{"compound": "Rb3IrO4", "space_group": "#139", "method": "r2SCAN meta-GGA", "ΔE_f [eV/atom]": -1.4}
{"compound": "MgCu2SiSTe3", "space_group": "#8", "method": "DFT (PBEsol)", "ΔE_f [eV/atom]": -0.3}
{"compound": "ZrCoGe", "space_group": "P4/nmm", "method": "MS0", "remark": "doubtful: it includes the strain energy of another functional's geometry", "ΔE_f [eV/atom]": -0.8}
{"compound": "BaLaPd2Sb2", "space_group": "P-3m1", "method": "MS-PBEl", "remark": "doubtful: it includes the strain energy of another functional's geometry", "ΔE_f [eV/atom]": -1.1}
{"compound": "Au8ZnAl2", "space_group": "#2", "method": "PET-OMAD-S (machine-learned potential)", "ΔE_f [eV/atom]": -0.2}
{"compound": "Cd4SiGeSe8", "space_group": "Amm2", "method": "r2SCAN meta-GGA", "ΔE_f [eV/atom]": -0.6}
{"compound": "Cu4CdHgSn2Te8", "space_group": "#38", "method": "SG4", "ΔE_f [eV/atom]": -0.1}
{"compound": "TaSn3S4Se4", "space_group": "#6", "method": "N12", "remark": "doubtful: it includes the strain energy of another functional's geometry", "ΔE_f [eV/atom]": -0.4}
{"compound": "TiNbMoS6", "system": "sheet", "method": "WC", "remark": "doubtful: it includes the strain energy of another functional's geometry", "ΔE_f [eV/atom]": -1.0}
{"compound": "Ga2Ti2O7", "space_group": "#14", "method": "GAM", "remark": "doubtful: it includes the strain energy of another functional's geometry", "ΔE_f [eV/atom]": -2.2}
{"compound": "Cu4TiTe4", "space_group": "#121", "method": "SCAN", "remark": "doubtful: it includes the strain energy of another functional's geometry", "ΔE_f [eV/atom]": -0.3}
{"compound": "Ta5Ru7", "space_group": "P-3m1", "method": "MS0", "remark": "doubtful: it includes the strain energy of another functional's geometry", "ΔE_f [eV/atom]": -0.1}
{"compound": "BaSr8As6", "space_group": "#148", "method": "PET-OMAD-S (machine-learned potential)", "ΔE_f [eV/atom]": -1.1}
{"compound": "LaZrAs", "space_group": "#129", "method": "DFT (PBEsol)", "ΔE_f [eV/atom]": -1.0}
{"compound": "MnNi3Ga", "space_group": "#15", "method": "r2SCAN meta-GGA", "remark": "doubtful", "ΔE_f [eV/atom]": -0.3}
{"compound": "In4AlGa3S6Se2", "system": "sheet", "method": "DFT (PBEsol)", "ΔE_f [eV/atom]": -0.6}
{"compound": "RbCr5S8", "space_group": "C2/m", "method": "r2SCAN meta-GGA", "remark": "doubtful: it includes the strain energy of another functional's geometry", "ΔE_f [eV/atom]": -1.1}
{"compound": "Sr2P", "space_group": "#166", "method": "r2SCAN+SOC", "ΔE_f [eV/atom]": -1.0}
{"compound": "ordered Hf0.5Ti0.5Ag5", "space_group": "#139", "method": "mBEEF", "ΔE_f [eV/atom]": 0.0}
{"compound": "Na2PtTe2", "space_group": "#36", "method": "r2SCAN meta-GGA", "ΔE_f [eV/atom]": -0.8}
{"compound": "Ca3SiO4Br2", "space_group": "#2", "method": "GAM", "remark": "doubtful: it includes the strain energy of another functional's geometry", "ΔE_f [eV/atom]": -2.5}
{"compound": "MnAuAg", "space_group": "#107", "method": "DFT-LDA", "remark": "doubtful: it includes the strain energy of another functional's geometry", "ΔE_f [eV/atom]": 0.2}
{"compound": "W3S4Te2", "space_group": "#8", "method": "r2SCAN meta-GGA", "remark": "doubtful: it includes the strain energy of another functional's geometry", "ΔE_f [eV/atom]": -0.6}
{"compound": "Zn4Ge4TeSe3", "space_group": "#156", "method": "HSE06 hybrid DFT", "remark": "doubtful: this method may have relaxed the cell to another structure than the given one", "ΔE_f [eV/atom]": 0.0}